Simulation summary

compound	space group	system	theory	remark	E_vac − E_VBM [eV]
tetragonal GaMoO4F	P4/nmm, #129	(100) surface, d_slab = 6.8 Å	r2SCAN	-	8.57
Sc2O2ClBr	-	Se substituting for Br in a sheet, 1 in 4	r2SCAN	doubtful	7.07
CuIrS2	C2/m	(100) surface, 11.7 Å film	BLYP	-	3.62
rhombohedral BaSiF6	R-3m, #166	(11-20) surface, d_slab = 14.4 Å	LDA	-	8.78